Simulation summary

[r²SCAN with HSE06 band edges] rutile TiO2 (space group P42/mnm), Ge on Ti's site, in the growth that favours it most, with chemical potentials relative to the elements of -3.25 eV for Ge and -7.76 eV for Ti (remark: not checked against measurements): defect formation energy at the valence band maximum (q = +2) = 0.15 eV, defect formation energy at the valence band maximum (q = 0) = 0.19 eV, defect formation energy at mid-gap = 0.19 eV
[r²SCAN with HSE06 band edges] carbon (space group Fd-3m), interstitial Ru, under the most favourable growth conditions for the dopant, Δμ_Ru = 0 eV relative to the elemental phase (remark: a lower state may be missing; not converged with the cell's size; not checked against measurements): defect formation energy at the valence band maximum (q = +1) = 17.42 eV, defect formation energy at the valence band maximum (q = 0) = 19.88 eV, defect formation energy at the valence band maximum (q = -1) = 23.65 eV, defect formation energy at mid-gap = 19.88 eV
[r²SCAN with HSE06 band edges] β-silicon nitride, Si-site Rh, under the most favourable growth conditions for the dopant, Δμ_Rh = -0.36 eV and Δμ_Si = -1.6 eV relative to the elemental phases (remark: an unsure finite-size correction; not checked against measurements): defect formation energy at the valence band maximum (q = -3) = 17.04 eV, defect formation energy at the valence band maximum (q = -4) = 21.68 eV, defect formation energy at the valence band maximum (q = -5) = 27.20 eV
[r²SCAN with HSE06 band edges] 3C-silicon carbide, C-site Sr, under the most favourable growth conditions for the dopant, Δμ_Sr = -0.88 eV and Δμ_C = -0.41 eV relative to the elemental phases (remark: not converged with the cell's size; an unsure finite-size correction; not checked against measurements): defect formation energy at the valence band maximum (q = +4) = 6.61 eV, defect formation energy at the valence band maximum (q = +3) = 7.41 eV
[r²SCAN with HSE06 band edges + a hydrogenic model with r²SCAN's band mass] ordered In0.125Al0.875N (space group Cm), Al-site Si, ordered alloy, Wyckoff 4b, NN: 4 N, d_avg = 1.89 Å, Δμ(Si) = -2.71 eV, Δμ(Al) = -3.06 eV vs. elements (remark: not checked against measurements): defect formation energy at the valence band maximum (q = 0) = 2.14 eV
[r²SCAN+rVV10 with HSE06 band edges] ordered GeSe0.75S0.25 (space group P-1), S-site B, ordered phase of the alloy, optimal growth conditions for incorporation, chemical potentials of -0.38 eV (B) and -0.6 eV (S) relative to their elemental references (remark: not checked against measurements): defect formation energy at the valence band maximum (q = +1) = 3.34 eV, defect formation energy at the valence band maximum (q = 0) = 3.78 eV, defect formation energy at the valence band maximum (q = -1) = 3.86 eV, defect formation energy at the valence band maximum (q = -2) = 4.56 eV, defect formation energy at the valence band maximum (q = -3) = 5.53 eV, defect formation energy at mid-gap = 3.11 eV
[r²SCAN with HSE06 band edges] w-aluminum nitride, N-site Si, under the most favourable growth conditions for the dopant, Δμ_Si = 0 eV and Δμ_N = -3.26 eV relative to the elemental phases (remark: an unsure finite-size correction; not checked against measurements): defect formation energy at the valence band maximum (q = +5) = -2.47 eV, defect formation energy at the valence band maximum (q = +4) = -0.30 eV, defect formation energy at the valence band maximum (q = +3) = 0.40 eV
[r²SCAN with HSE06 band edges] polar orthorhombic zirconia, interstitial Cl, under the most favourable growth conditions for the dopant, Δμ_Cl = -1.2 eV relative to the elemental phase (remark: a lower state may be missing; not checked against measurements): defect formation energy at the valence band maximum (q = 0) = 5.80 eV
[DFT-HSE06] hafnium silicate (space group I4_1/amd), interstitial B, chemical potentials referenced to the elemental phases (remark: a lower state may be missing; not checked against measurements): defect formation energy at the valence band maximum (q = -3) = 22.83 eV
[r²SCAN with HSE06 band edges] sellaite (magnesium fluoride), Mg-site Fe, under the most favourable growth conditions for the dopant, Δμ_Fe = 0 eV and Δμ_Mg = -4.35 eV relative to the elemental phases (remark: not checked against measurements): defect formation energy at the valence band maximum (q = +1) = -4.33 eV, defect formation energy at the valence band maximum (q = 0) = 0.10 eV, defect formation energy at the valence band maximum (q = -1) = 9.00 eV, defect formation energy at mid-gap = 0.10 eV
[r²SCAN with HSE06 band edges] monoclinic hafnium oxide, interstitial Cr, under the most favourable growth conditions for the dopant, Δμ_Cr = 0 eV relative to the elemental phase (remark: a lower state may be missing; the defect may not keep this charge in a larger cell; an unsure finite-size correction; not checked against measurements): defect formation energy at the valence band maximum (q = +6) = -6.92 eV
[r²SCAN+rVV10 with HSE06 band edges + a hydrogenic model with r²SCAN's band mass] zinc-blende indium arsenide, In-site Ti, under the most favourable growth conditions for the dopant, Δμ_Ti = -1.46 eV and Δμ_In = 0 eV relative to the elemental phases (remark: not checked against measurements): defect formation energy at the valence band maximum (q = 0) = 1.43 eV
[r²SCAN with HSE06 band edges] argutite (germanium dioxide), Ge-site Na, under the most favourable growth conditions for the dopant, Δμ_Na = -2.81 eV and Δμ_Ge = -3.25 eV relative to the elemental phases (remark: an unsure finite-size correction; not checked against measurements): defect formation energy at the valence band maximum (q = -3) = 11.58 eV
[r²SCAN+rVV10 with HSE06 band edges] zinc-blende gallium antimonide, Ga-site C, under the most favourable growth conditions for the dopant, Δμ_C = 0 eV and Δμ_Ga = -0.42 eV relative to the elemental phases (remark: an unsure finite-size correction; a lower state may be missing; not checked against measurements): defect formation energy at the valence band maximum (q = 0) = 4.11 eV, defect formation energy at mid-gap = 4.11 eV
[r²SCAN with HSE06 band edges] B1 magnesium oxide, interstitial Na, under the most favourable growth conditions for the dopant, Δμ_Na = 0 eV relative to the elemental phase (remark: a lower state may be missing; not checked against measurements): defect formation energy at the valence band maximum (q = +1) = 3.08 eV, defect formation energy at mid-gap = 6.35 eV
[DFT-HSE06] magnesium aluminate spinel (space group Fd-3m), interstitial B, chemical potentials referenced to the elemental phases (remark: a lower state may be missing; not checked against measurements): defect formation energy at the valence band maximum (q = -2) = 19.90 eV, defect formation energy at the valence band maximum (q = -3) = 27.08 eV
[r²SCAN with HSE06 band edges + a hydrogenic model with r²SCAN's band mass] wurtzite zinc oxide (space group P6_3mc), Zn-site In, under the most favourable growth conditions for the dopant, Δμ_In = -0.02 eV and Δμ_Zn = -0.21 eV relative to the elemental phases (remark: not checked against measurements): defect formation energy at the valence band maximum (q = 0) = 0.51 eV
[r²SCAN with HSE06 band edges] cubic boron nitride, interstitial P, under the most favourable growth conditions for the dopant, Δμ_P = 0 eV relative to the elemental phase (remark: a lower state may be missing; an unsure finite-size correction; the guest may have taken a host atom's site; not checked against measurements): defect formation energy at the valence band maximum (q = +3) = 8.01 eV
[r²SCAN with HSE06 band edges] sinoite (disilicon dinitride oxide), Si-site Au, under the most favourable growth conditions for the dopant, Δμ_Au = 0 eV and Δμ_Si = -1.69 eV relative to the elemental phases (remark: an unsure finite-size correction; not converged with the cell's size; not checked against measurements): defect formation energy at the valence band maximum (q = -5) = 31.19 eV
[r²SCAN+rVV10 with HSE06 band edges] 2H-tungsten disulfide (space group P6_3/mmc), W-site Na, under the most favourable growth conditions for the dopant, Δμ_Na = -1.89 eV and Δμ_W = -2.49 eV relative to the elemental phases (remark: an unsure finite-size correction; not checked against measurements): defect formation energy at the valence band maximum (q = -3) = 7.27 eV
[r²SCAN+rVV10 with HSE06 band edges] 2H-tungsten diselenide, Se-site F, under the most favourable growth conditions for the dopant, Δμ_F = -3.4 eV and Δμ_Se = -0.92 eV relative to the elemental phases (remark: not checked against measurements): defect formation energy at the valence band maximum (q = +1) = 1.21 eV, defect formation energy at the valence band maximum (q = 0) = 2.07 eV, defect formation energy at the valence band maximum (q = -1) = 3.42 eV, defect formation energy at mid-gap = 1.96 eV
[r²SCAN with HSE06 band edges + a polaron self-interaction correction] zinc-blende ZnSe (space group F-43m), Sb on Se's site, in the growth that favours it most, with chemical potentials relative to the elements of -0.15 eV for Sb and -1.7 eV for Se (remark: not checked against measurements): defect formation energy at the valence band maximum (q = 0) = 1.20 eV
[r²SCAN with HSE06 band edges] indium gallium zinc oxide (space group R3m), Zn-site vanadium, under the most favourable growth conditions for the dopant, Δμ_V = -2.22 eV and Δμ_Zn = -0.21 eV relative to the elemental phases (remark: not checked against measurements): defect formation energy at the valence band maximum (q = +2) = -5.19 eV, defect formation energy at the valence band maximum (q = +1) = -2.90 eV
[r²SCAN with HSE06 band edges] ordered Hf0.5Zr0.5O2 (space group P-1), O-site Si, at the 2i position of the ordered alloy, a site surrounded by 1 Hf, 2 Zr and 1 O atoms at 2.20 Å on average, under growth where the defect forms most readily, with Si and O chemical potentials of -0.02 and -4.64 eV relative to their elemental values (remark: not checked against measurements): defect formation energy at the valence band maximum (q = +3) = -5.80 eV, defect formation energy at the valence band maximum (q = +2) = -3.07 eV, defect formation energy at the valence band maximum (q = +1) = 1.18 eV, defect formation energy at the valence band maximum (q = 0) = 5.30 eV, defect formation energy at the valence band maximum (q = -1) = 10.01 eV, defect formation energy at the valence band maximum (q = -2) = 14.42 eV
[r²SCAN with HSE06 band edges] ScAl7N8 (space group Cm), Ta on Sc's site, an ordered alloy, in the growth that favours it most, with chemical potentials relative to the elements of -0.43 eV for Ta and -1.46 eV for Sc (remark: the host itself is unstable; the chemical potentials are unsure; an unsure finite-size correction; not checked against measurements): defect formation energy at the valence band maximum (q = -3) = 19.86 eV
[r²SCAN with HSE06 band edges] alpha-aluminum fluoride (space group R-3c), Al-site C, under the most favourable growth conditions for the dopant, Δμ_C = 0 eV and Δμ_Al = -7.98 eV relative to the elemental phases (remark: not checked against measurements): defect formation energy at the valence band maximum (q = +1) = 0.57 eV, defect formation energy at the valence band maximum (q = 0) = 6.32 eV, defect formation energy at the valence band maximum (q = -1) = 12.58 eV, defect formation energy at mid-gap = 5.83 eV
[r²SCAN+rVV10 with HSE06 band edges + a hydrogenic model with r²SCAN's band mass] alpha-bismuth telluride, Te-site As, at the 6c position surrounded by 3 Bi and 2 Te atoms at 3.36 Å on average, optimal growth conditions for incorporation there, with As and Te chemical potentials of 0 and -0.39 eV referenced to the pure elements (remark: not checked against measurements): defect formation energy at the valence band maximum (q = 0) = 0.81 eV
[DFT-HSE06] monoclinic arsenic telluride, interstitial Mg, chemical potentials referenced to the elemental phases (remark: a lower state may be missing; the guest may have taken a host atom's site; not checked against measurements): defect formation energy at the valence band maximum (q = 0) = -0.36 eV
[r²SCAN with HSE06 band edges] B-tantalum pentoxide (space group C2/c), interstitial As, under the most favourable growth conditions for the dopant, Δμ_As = 0 eV relative to the elemental phase (remark: a lower state may be missing; not checked against measurements): defect formation energy at the valence band maximum (q = +3) = -5.86 eV, defect formation energy at the valence band maximum (q = +2) = -1.86 eV, defect formation energy at the valence band maximum (q = +1) = 1.37 eV, defect formation energy at the valence band maximum (q = 0) = 5.07 eV, defect formation energy at the valence band maximum (q = -1) = 8.54 eV, defect formation energy at the valence band maximum (q = -3) = 18.22 eV